Computed values

Q: What does ωB97X-D3(BJ) give for the gas-phase complex formed between ScBr3 and CH3C(O)OH before protolysis releases HBr and leaves Sc(CH3C(O)O)Br2 (singlet state)?
A: The Sc–Br distance (bond broken in the reaction) is 2.50 Å, the Mayer bond order of the reaction's scissile Sc–Br bond is 0.85, the H–O distance (bond broken in the reaction) is 1.00 Å, the Mayer bond order of the reaction's scissile H–O bond is 0.86, the separation of the scandium and oxygen atoms between which the reaction forms a bond is 2.08 Å and the Sc–O Mayer BO (bond made in the reaction) is 0.39.